[r2SCAN molecular dynamics] surface obtained by adding 4.7 F atoms per nm² to bare W(110), recoil ejection of W from the surface, out-of-plane outward kick to W, recoil energy 11.67 eV, surface bonds 10 W-W and 1 W-F, 1.59 Å below the highest atom, 0.85 nm² cell, T 0 K, one MD run: sphere-integrated magnetic moment on the W after 15.73 fs = 0.00 μ_B, sphere-integrated magnetic moment on the W after 33.07 fs = 1.30 μ_B, sphere-integrated magnetic moment on the W after 49.13 fs = 2.47 μ_B, sphere-integrated magnetic moment on the W after 72.01 fs = 3.20 μ_B, sphere-integrated magnetic moment on the W after 94.9 fs = 3.25 μ_B, sphere-integrated magnetic moment on the W after 124.32 fs = 3.88 μ_B